Computed values

β-Si3N4 (0001) facet functionalized with NH2 at 6.0/nm² and NH at 6.0/nm², Hf atom (in H6HfN3; bonded to 3 N, and to 3 N of the surface) of the adsorbed product of the step N-HfCl(NH2)2* + NH3 → N-Hf(NH2)3* + HCl (earlier: HfCl4 binds at N-H and loses Cl as HCl, then NH3 replaces the grafted group's Cl with NH2, releasing HCl (twice)), coverage = 0.67/nm2 by r²SCAN ΔSCF on r²SCAN+rVV10 geometries (remark: not checked against measurements; the product may have lower forms; less sure for a transition metal in a compound) → hafnium 4f7/2 core-electron binding energy shift (ΔCEBE) from Hf bonded to 4 Cl in gaseous HfCl4 -5.06 eV, Hf 4f7/2 binding-energy shift excluding final-state relaxation, relative to Hf coordinated to 4 Cl in gaseous HfCl4 -3.99 eV, screening term in ΔE_B(Hf 4f7/2) relative to Hf bound to 4 Cl in HfCl4(g) -1.07 eV